According to r²SCAN, ReWCr10 in P-1 has an average distance between Re and its 14 nearest neighbours of 2.685 Å.